Computed values

crystal; symmetry; case; functional; result; lab value
orthorhombic NbVN₂ (110); Cmc2₁; film thickness 3.9 Å; r²SCAN+SOC; vacuum work function 2.89 eV; -
Cu2Sb-type AlMnGe; P4/nmm; -; LDA; net spin moment 0.65 μB/atom; saturation moment per atom 0.567 μB (Cu2Sb type, spontaneous moment)